Simulation summary

Compound  Symmetry  Case  Method  Remark  Result  experiment
DyMn2SiC  Cmcm  -  r2SCAN meta-GGA  -  theoretical density 7.41 g/cm^3; decomposition energy (negative if stable) -29 meV atom⁻¹; DOS at EF 0.46 per eV per atom  -
Hg3BeSe4  I-42m  (110) slab  r2SCAN+rVV10  -  surface energy σ 0.38 J/m²  -
cubic double perovskite Ba2YBiO6  -  -  r2SCAN meta-GGA  -  E_form -2.67 eV/atom  -
Mg2SnGeN4  Pmn21  -  r2SCAN meta-GGA  -  average volume per atom 12.7 Å³ per atom  -
Sc6Sb5Te  C2/m  -  r2SCAN meta-GGA  -  E_form -1.18 eV/atom  -
Ba2Sb2O7  Imma  -  HSE06 hybrid DFT  -  theoretical VBM–CBM gap 2.93 eV  -
Y6C2N  C2/m  (20-1) slab  r2SCAN+D4  -  surface energy σ 0.94 J/m²  -
Ni8Sn7Si(BO3)16  R-3  -  r2SCAN+U  -  G-modulus 94 GPa; Young modulus 239 GPa  -
Ba3Sm2WO9  P-3m1  -  r2SCAN meta-GGA  -  average volume per atom 16.3 Å³ per atom  -
Ag2InGaTe4  I-4  -  the study of doping limits (r2SCAN+rVV10, against HSE06's band edges)  -  E_CBM − E_pin for n-type doping 0.40 eV; p-type doping limit above the VBM -0.14 eV  -
Cu21Ag19  P1  (011) slab  r2SCAN meta-GGA  -  surface energy σ 1.15 J/m²  -
V5Ga2C3  R-3m  -  r2SCAN meta-GGA  -  crystal elongation from the Wulff construction 1.23; flatness of the crystal's equilibrium form 1; percentage of total facet area from the dominant form in the equilibrium morphology 47 %; mean surface energy of the equilibrium morphology 2.23 J/m²; formation energy of a 5 nm nanoparticle -0.389 eV/atom; Wadell sphericity of the Wulff polyhedron 0.90  -
Pb7Bi4Se13  C2/m  (101) slab  r2SCAN meta-GGA  -  surface energy σ 0.32 J/m²  -
Ag2MgSiSeS3  Cm  (010) slab  the study of adsorption in HSE06 (starting from r2SCAN's structures)  -  energy of adsorption of CO from the Heyd–Scuseria–Ernzerhof (HSE06) functional -0.44 eV  -
pyrite-type CdSe2  -  -  r2SCAN+rVV10  -  hydrogenic donor binding energy 29.5 meV; aB* of a hydrogen-like donor 15.8 Å; static dielectric constant for point-charge screening 15.5  -
15R-zinc sulfide  -  -  HSE06 hybrid DFT  -  theoretical Eg^dir 3.34 eV; theoretical density 4.05 g/cm^3; decomposition energy (negative if stable) -603 meV atom⁻¹  ZnS (phase not stated): density = 4.09 g/cm³ (298 K, CVD); ZnS (β, F-43m): band gap = 3.6 eV (0 K)
BaZnBi2  I4/mmm  (103) slab  DFT (PBEsol)  -  surface energy σ 0.49 J/m²  -
SrGaGeH  P3m1  -  r2SCAN+rVV10  -  average volume per atom 18.9 Å³ per atom  -
SnPOF7  Pbca  P-site Si  the study of a defect (r2SCAN+rVV10, along one configuration coordinate)  -  Huang-Rhys factor of the defect 56.7; RT width of the acceptor PL band 1.003 eV  -
half-Heusler LiGaSn  F-43m  -  r2SCAN meta-GGA  -  magnetization M 0.00 μB/atom  -
Ba8Sr7NdBi8In8O48  P1  -  DFT (PBEsol)  -  average volume per atom 14.7 Å³ per atom  -
P4O3S6  P21/m  P-site Se  the study of a defect in HSE06 (with r2SCAN+rVV10's lattice and size correction)  -  HSE06 donor charge transition level below the conduction band minimum 3.03 eV; defect acceptor ionization energy EA − EV calculated with HSE06 2.13 eV; deepest defect energy level above the VBM or below the CBM, whichever is closer (DFT-HSE06) 2.07 eV  -
EuInN  P4/nmm  -  r2SCAN meta-GGA  -  G-modulus 45 GPa; Young modulus 113 GPa  -
ZnSnF4  P-1  -  r2SCAN+rVV10  -  average volume per atom 13.2 Å³ per atom  -
InSb2Te  P4/mmm  neutral Te vacancy  r2SCAN+rVV10  -  change in net magnetic moment per vacancy 0.00 Bohr magnetons  -
Sr4Ti3O10  I4/mmm  F in an interstitial position  r2SCAN meta-GGA  may include the filling of a band  F binding energy (one added atom) 1.66 eV  -
RbAgZrS3  Cmc21  -  r2SCAN meta-GGA  -  magnetization M 0.00 μB/atom  -
Tb3GaO6  Cmc21  (131) slab  r2SCAN meta-GGA  -  surface energy σ 1.42 J/m²  -
M-type yttrium tantalate  -  Ru in an interstitial position  r2SCAN, against HSE06's band edges  -  donor ionisation energy (EC − ED) 1.95 eV; deepest defect level measured from the nearest band edge 2.06 eV; acceptor charge transition level referenced to the VBM 5.09 eV  -
Li2CoSn3O8  R-3m  -  r2SCAN meta-GGA  the magnetic order is undecided  magnetization M 0.21 μB/atom  -
V3Ru4Si  R-3m  -  r2SCAN meta-GGA  -  average volume per atom 13.1 Å³ per atom  -
CrMo7Br16Cl8  Cm  gap: HSE06, wavelength: 589, thickness: 500  r2SCAN+U+rVV10 with independent particles and HSE06's gap  -  polarization-dependent absorption edge shift 0.02 eV; linear absorption coefficient at a wavelength of 589 nm 0.00 per μm; theoretical maximum solar cell efficiency for a film 500 nm thick 10.1 %; independent-particle electronic dielectric constant 4.41  -